compound, space group, system, functional, remark, result
Sc2AsSe, P4/mmm, "neutral Se vacancy, 32-atom cell", HSE06, -, mean density of states in a window of roughly ±0.4 eV centred on E_F 0.329 states/eV per atom
Ti₄Co, I4/m, "(100) slab, 14.0 Å slab", LDA, doubtful: it includes the strain energy of another functional's geometry, specific surface energy 2.33 J/m2